According to PBEsol, Sc8SiAs3Te4 (No. 166) has a mean density of states in a window of roughly ±0.4 eV centred on EF of 0.393 states/eV per atom.
According to PBEsol, Sn3Ge3Si (No. 44) has a mean density of states in a window of roughly ±0.4 eV centred on EF of 0.092 states/eV per atom.
At the optPBE-vdW level, SrAu4Sb (F-43m) shows a mean density of states in a window of roughly ±0.4 eV centred on EF of 0.368 states/eV per atom.
According to LDA, BaPd6Sb4 (No. 187) has a mean density of states in a window of roughly ±0.4 eV centred on EF of 0.500 states/eV per atom.
At the OFR2 level, Mn2Co4Au2N (I4/mmm) shows a mean density of states in a window of roughly ±0.4 eV centred on EF of 0.673 states/eV per atom, a spin polarisation near the Fermi level of -12.13 % and a highest spin magnetic moment among all atomic sites of 3.077 μB.
According to PBEsol, Ba2IrCu (No. 160) has a mean density of states in a window of roughly ±0.4 eV centred on EF of 0.644 states/eV per atom.
According to vdW-DF-cx, the point defect Cd(In) (10-fold site) in BaIr2In9 (No. 191) (site fraction 1/18) has a mean density of states in a window of roughly ±0.4 eV centred on EF of 0.246 states/eV per atom.
According to TM, the point defect Nb(Hf) in CaY2HfP4 (No. 10) (site fraction 1/4) has a mean density of states in a window of roughly ±0.4 eV centred on EF of 0.187 states/eV per atom.
According to PBEsol, FeCo3Ni3 (P63/m) has a mean density of states in a window of roughly ±0.4 eV centred on EF of 0.798 states/eV per atom, a spin polarisation near the Fermi level of -46.51 % and a highest spin magnetic moment among all atomic sites of 2.643 μB.
According to r2SCAN, the point defect Zr(Mg) in spinel Mg2VO4 (site fraction 1/8) has a mean density of states in a window of roughly ±0.4 eV centred on EF of 0.236 states/eV per atom, a spin polarisation near the Fermi level of 99.98 %, a net magnetic moment of the simulation cell (spin only) of 6 μB and a highest spin magnetic moment among all atomic sites of 1.521 μB.
According to mTASK, the point defect Sb(Ge) in Mg2YCu2Ge2 (No. 166) (site fraction 1/8) has a mean density of states in a window of roughly ±0.4 eV centred on EF of 0.183 states/eV per atom.
At the rMS-RPBEl level, Mg substituting for In in InCrO2 (R-3m) (1 in 7) shows a mean density of states in a window of roughly ±0.4 eV centred on EF of 0.251 states/eV per atom, a spin polarisation near the Fermi level of 83.59 %, a net magnetic moment of the simulation cell (spin only) of 20.36 μB and a highest spin magnetic moment among all atomic sites of 2.826 μB.
According to r2SCAN, the point defect Ir(Ag) in fcc Ag (site fraction 1/27) (remark: doubtful) has a mean density of states in a window of roughly ±0.4 eV centred on EF of 0.252 states/eV per atom.
According to optB86b-vdW, TaTiV2Si2 (P4mm) has a mean density of states in a window of roughly ±0.4 eV centred on EF of 0.509 states/eV per atom.
According to PBEsol, SrPdIn4 (P21/m) has a mean density of states in a window of roughly ±0.4 eV centred on EF of 0.392 states/eV per atom.
According to r²SCAN+SOC, the point defect V(Hf)^0 in ScHfPt4Si2 (No. 38) (calculated in a cell of 32 atoms) has a mean density of states in a window of roughly ±0.4 eV centred on EF of 0.318 states/eV per atom.
According to r²SCAN-L, Co3Ni4Cu (No. 99) has a mean density of states in a window of roughly ±0.4 eV centred on EF of 1.082 states/eV per atom, a spin polarisation near the Fermi level of -68.55 % and a highest spin magnetic moment among all atomic sites of 1.784 μB.
At the PBEsol level, Zr4IrRh2Co (No. 6) shows a mean density of states in a window of roughly ±0.4 eV centred on EF of 0.659 states/eV per atom and a mixing energy relative to Zr4Rh3Co and Zr4Ir3Co in the Pm structure of -5.093 meV/atom.
At the AM05 level, Ti6NO2 (No. 162) shows a mean density of states in a window of roughly ±0.4 eV centred on EF of 0.696 states/eV per atom.
According to r²SCAN+D3(BJ), a neutral O vacancy (5-fold site) in Ba2YZrO6 (C2/m) (30-atom cell) has a mean density of states in a window of roughly ±0.4 eV centred on EF of 0.639 states/eV per atom.
At the AM05 level, Hf3Zr3B3N2 (Cm) shows a mean density of states in a window of roughly ±0.4 eV centred on EF of 0.419 states/eV per atom.
According to r²SCAN+D3(BJ), the point defect V(Te)^0 (site 2 of 3) in HfPt3Se5Te3 (No. 156) (calculated in a cell of 36 atoms) has a mean density of states in a window of roughly ±0.4 eV centred on EF of 0.361 states/eV per atom.
According to MS-B86bl, the point defect Te(Se) (site 3 of 3) in TiMo3S5Se3 (No. 156) (site fraction 1/9) has a mean density of states in a window of roughly ±0.4 eV centred on EF of 0.135 states/eV per atom.
At the HSE12s level, the point defect In(Ga) (2-fold site) in SrNi2Ga9 (No. 191) (site fraction 1/18) shows a mean density of states in a window of roughly ±0.4 eV centred on EF of 0.283 states/eV per atom.
According to r²SCAN+SOC, a neutral Zn vacancy (site 4 of 4) in ScHf3Zn8 (P3m1) (36-atom cell) has a mean density of states in a window of roughly ±0.4 eV centred on EF of 0.827 states/eV per atom.
According to rVV10, ScPt9Sn2 (No. 123) has a mean density of states in a window of roughly ±0.4 eV centred on EF of 0.478 states/eV per atom.
According to vdW-DF-cx, Cd substituting for Ga (9-fold site) in CaCo2Ga3 (Cmcm) (1 in 12) has a mean density of states in a window of roughly ±0.4 eV centred on EF of 0.734 states/eV per atom.
At the mBEEF level, the point defect V(Pt)^0 in PtAu2 (No. 139) (calculated in a cell of 27 atoms) shows a mean density of states in a window of roughly ±0.4 eV centred on EF of 0.504 states/eV per atom.
According to rVV10, ordered TaW0.5Mo0.5Se4 (No. 1) has a mean density of states in a window of roughly ±0.4 eV centred on EF of 0.544 states/eV per atom.
At the BEEF-vdW level, Ga substituting for Si in Hf2CSi (P63/mmc) (1 in 8) shows a mean density of states in a window of roughly ±0.4 eV centred on EF of 0.343 states/eV per atom.
According to HSE06, RhNiSi2 (No. 99) has a mean density of states in a window of roughly ±0.4 eV centred on EF of 0.255 states/eV per atom.
At the r2SCAN level, the point defect B(i)^0 in ZrCu3 (No. 12) (calculated in a cell of 36 atoms) shows a mean density of states in a window of roughly ±0.4 eV centred on EF of 0.754 states/eV per atom.